First-principles data

| Compound | Symmetry | Method | Volume [Å3/atom] |
|---|---|---|---|
| B3NAs2 | P3m1 | GGA-PBEsol | 11.1 |
| Al1 As1 N5 P5 | P$\bar{6}$m2, No. 187 | r2SCAN+D3(BJ) | 13.6 |